DFT results

PBE0-D3(BJ)/SMD//B3LYP-D4 run on Zn-O bond cleavage in Zn(OH)(H2O)2-OGa(OH)2(H2O) (a cluster model for In, Ga, Zn or Sn oxides such as IGZO or ITO) by HF2⁻ in aqueous solution, 3 additional explicit water molecules, 1 M etchant, pathway in which the metal first binds the incoming group (remark: this method missed its lab check; the metal has fewer neighbors than in many solids, so may react far more easily than its film; the metal may hold too few waters; ωB97M-V's barriers on metals are below measured ones; forms with a further bridge, which can be much lower, were left out) finished: overall free-energy barrier ΔG‡ (25 °C, largest climb from the reactants or any earlier minimum) = 20.9 kJ mol⁻¹, decadic logarithm of the Eyring–Polanyi rate per bond in s⁻¹ at 25 °C with etchant at 1 mol dm⁻³ = 9.1
ωB97M-V/C-PCM//B3LYP-D4 run on aqueous cleavage of the Si-O bond of Si(OH)3-OAl(OH)3⁻ (a cluster model of a silicate of Al) by water (helped by H3PO4), associative attack at 1 molar etchant, with 3 more water molecules included explicitly (remark: this method missed its lab check; the metal has fewer neighbors than in many solids, so may react far more easily than its film; the metal may hold too few waters; forms with a further bridge, which can be much lower, were left out) finished: overall free-energy barrier ΔG‡ (25 °C, largest climb from the reactants or any earlier minimum) = 69.1 kJ mol⁻¹, decadic logarithm of the Eyring–Polanyi rate per bond in s⁻¹ at 25 °C with etchant at 1 mol dm⁻³ = 0.7
PBE0-D3(BJ)/SMD//B3LYP-D4 run on HCl-mediated In–Sb bond scission in the InSb model cluster In(OH)2(H2O)-SbH2 in water, etchant conc. 1 M, its parts pre-associated, 3 added explicit waters, alternate to the lowest path located, metal takes up the entering group first (remark: this method missed its lab check; the vibrations don't confirm a saddle; the metal has fewer neighbors than in many solids, so may react far more easily than its film; the metal may hold too few waters; ωB97M-V's barriers on metals are below measured ones) finished: overall free-energy barrier ΔG‡ (25 °C, largest climb from the reactants or any earlier minimum) = 136.4 kJ mol⁻¹
ωB97M-V/SMD//B3LYP-D4 run on oxidation by aqueous H2O2 of the Si–Si bond in silicon modeled as a Si(SiH3)2(OH)–SiH3 cluster, stepwise oxidative pathway, 1 M etchant, 6 added explicit waters (remark: this method missed its lab check) finished: overall free-energy barrier ΔG‡ (25 °C, largest climb from the reactants or any earlier minimum) = 87.7 kJ mol⁻¹, decadic logarithm of the Eyring–Polanyi rate per bond in s⁻¹ at 25 °C with etchant at 1 mol dm⁻³ = -2.6, log_10 of the per-bond second-order Eyring rate constant (M⁻¹ s⁻¹) at 25 °C in the dilute limit = -2.6
PBE0-D3(BJ)/SMD//B3LYP-D4 run on HBr-mediated Ga–P bond scission in the GaP model cluster GaCl2(H2O)-PH2 in water, with 3 extra waters treated explicitly, 1 mol L⁻¹ preassembled etchant, metal first coordinates the incoming group (remark: this method missed its lab check; the metal has fewer neighbors than in many solids, so may react far more easily than its film; the metal may hold too few waters; ωB97M-V's barriers on metals are below measured ones) finished: overall free-energy barrier ΔG‡ (25 °C, largest climb from the reactants or any earlier minimum) = 26.5 kJ mol⁻¹, log10 of the Eyring rate constant per bond (s⁻¹) at 25 °C and 1 M preassociated etchant = 8.1
LC-ωPBE-D3(BJ)/SMD//B3LYP-D4 run on NH3-mediated Si–O bond scission in the SiO2 model cluster Si(OSiH3)2F-OSiH3 in water, 3 additional explicit water molecules, 1 M etchant, associative pathway, not the lowest path found (remark: this method missed its lab check; the vibrations don't confirm a saddle) finished: overall free-energy barrier ΔG‡ (25 °C, largest climb from the reactants or any earlier minimum) = 73.7 kJ mol⁻¹
LC-ωPBE-D3(BJ)/SMD//B3LYP-D4 run on the aqueous cleavage of the Si-Si bond of Si(OH)3-SiH3 (a cluster model of silicon) by HF, 4 further explicit waters, etchant at 1 mol/L, an alternative to the lowest path found, associative path (remark: this method missed its lab check) finished: overall free-energy barrier ΔG‡ (25 °C, largest climb from the reactants or any earlier minimum) = 88.6 kJ mol⁻¹
PBE0-D3(BJ)/SMD//B3LYP-D4 run on hydrolysis of the Si–N linkage of the Si(OH)2-NH moiety in a ring-shaped silicon nitride model cluster, Si(OH)2NH(SiH2NH), in water with H3O⁺ acting as the acid, 3 additional explicit water molecules, 1 M etchant, associative pathway, not the lowest path found (remark: this method missed its lab check; the vibrations don't confirm a saddle; ωB97M-V's Si-N barriers are far below those from measured etch rates) finished: overall free-energy barrier ΔG‡ (25 °C, largest climb from the reactants or any earlier minimum) = 14.3 kJ mol⁻¹
ωB97M-V/SMD//B3LYP-D4 run on Si(CH3)3–OSiH3 + OH⁻(aq) (Si–O cleavage, low-k SiCOH cluster model), associative attack at 1 molar etchant, with 3 more water molecules included explicitly (remark: this method missed its lab check) finished: overall free-energy barrier ΔG‡ (25 °C, largest climb from the reactants or any earlier minimum) = 71.2 kJ mol⁻¹, decadic logarithm of the Eyring–Polanyi rate per bond in s⁻¹ at 25 °C with etchant at 1 mol dm⁻³ = 0.3, log_10 of the per-bond second-order Eyring rate constant (M⁻¹ s⁻¹) at 25 °C in the dilute limit = 0.3
PBE0-D3(BJ)/SMD//B3LYP-D4 run on the aqueous cleavage of the Si-O bond of Si(OSiH3)3-OH (a cluster model of SiO2) by HF with HCl, 3 further explicit waters, etchant at 1 mol/L, its parts already together, an alternative to the lowest path found, associative path (remark: this method missed its lab check) finished: overall free-energy barrier ΔG‡ (25 °C, largest climb from the reactants or any earlier minimum) = 74.8 kJ mol⁻¹
r2SCAN-D4/SMD//B3LYP-D4 run on oxidation of the Si–Sn bond in the SiGeSn cluster model SiF3-SnH3 by HO2⁻ in water, +3 explicit H₂O, c(etchant) = 1 mol/L, stepwise oxidation, alternative to the most favorable path found (remark: this method missed its lab check; rough, as a constrained structure stands in for a saddle) finished: overall free-energy barrier ΔG‡ (25 °C, largest climb from the reactants or any earlier minimum) = 19.3 kJ mol⁻¹
ωB97M-V/SMD//B3LYP-D4 run on HF-mediated Ga–P bond scission in the GaP model cluster GaCl2(H2O)-PH2 in water, extra explicit H2O: 3, etchant: 1 mol/L, path: alternative to lowest found, mechanism: metal binds incoming group first (remark: this method missed its lab check; the metal has fewer neighbors than in many solids, so may react far more easily than its film; the metal may hold too few waters; ωB97M-V's barriers on metals are below measured ones) finished: overall free-energy barrier ΔG‡ (25 °C, largest climb from the reactants or any earlier minimum) = 52.0 kJ mol⁻¹
PBE0-D3(BJ)/SMD//B3LYP-D4 run on H3PO4-mediated aqueous-phase hydrolysis of the Si–N linkage in SiH-NH at one vertex of a cage-like silicon nitride cluster, Si4(NH)6, carrying H at its other vertices, associative attack at 1 molar etchant, with 3 more water molecules included explicitly (remark: this method missed its lab check; rough, as its top isn't a saddle; ωB97M-V's Si-N barriers are far below those from measured etch rates) finished: overall free-energy barrier ΔG‡ (25 °C, largest climb from the reactants or any earlier minimum) = 17.8 kJ mol⁻¹, decadic logarithm of the Eyring–Polanyi rate per bond in s⁻¹ at 25 °C with etchant at 1 mol dm⁻³ = 9.7
r2SCAN-D4/SMD//B3LYP-D4 run on the aqueous cleavage of the B-O bond of B(OH)2-OPO(OH)2 (a cluster model of borophosphosilicate glass) by acid hydrolysis with H3O⁺, 3 further explicit waters, etchant at 1 mol/L, associative path (remark: this method missed its lab check; probably too high, as the hydronium must stay beside the bond) finished: overall free-energy barrier ΔG‡ (25 °C, largest climb from the reactants or any earlier minimum) = 37.2 kJ mol⁻¹, decadic logarithm of the Eyring–Polanyi rate per bond in s⁻¹ at 25 °C with etchant at 1 mol dm⁻³ = 6.3
ωB97M-V/SMD//B3LYP-D4 run on the aqueous cleavage of the B-N bond of B(OH)2-NHSiH3 (a cluster model of SiBN) by HF2⁻, 3 further explicit waters, etchant at 1 mol/L, associative path (remark: this method missed its lab check) finished: overall free-energy barrier ΔG‡ (25 °C, largest climb from the reactants or any earlier minimum) = 67.0 kJ mol⁻¹, decadic logarithm of the Eyring–Polanyi rate per bond in s⁻¹ at 25 °C with etchant at 1 mol dm⁻³ = 1.1, log_10 of the per-bond second-order Eyring rate constant (M⁻¹ s⁻¹) at 25 °C in the dilute limit = 1.1
DLPNO-CCSD(T)/CBS//B3LYP-D4 plus ωB97M-V/SMD solvation run on the aqueous cleavage of the Si-N bond of Si(CH3)(OH)2-NHSiH3 (a cluster model of SiCN) by water, 3 further explicit waters, in pure water, associative path (remark: this method missed its lab check; ωB97M-V's Si-N barriers are far below those from measured etch rates) finished: overall free-energy barrier ΔG‡ (25 °C, largest climb from the reactants or any earlier minimum) = 109.1 kJ mol⁻¹, common logarithm of the transition-state theory (TST) rate per bond per second in pure water at 25 °C = -6.3